(010) MgCdSSe surface in #6, 18.7 Å film by mBEEF -> electron affinity 3.9 eV
(001) rock-salt silver bromide surface in #225, 14.2 Å film by DFT (LDA) -> electron affinity 5.2 eV [expt.: AgBr (Fm-3m): electron affinity 3.5 eV (p-type)]